Calculated properties

When the reaction O-H* + Mo(C6H6)2 → O-Mo(C6H6)(C6H6·H)* on amorphous SiO₂ with 4.1 OH/nm² (1.45 nm² periodic slab, gas held at 10 Pa) is calculated with transition-state theory on optB88-vdW//r2SCAN+rVV10 (remark: r2SCAN+rVV10 missed its lab check on sticking probabilities; a lower path may exist; a structure isn't fully relaxed; one patch of a glass that a learned potential made; the slab has a lower form), the log10 of the forward rate per site in s⁻¹, ignoring the reverse reaction (250 °C) is 3.7.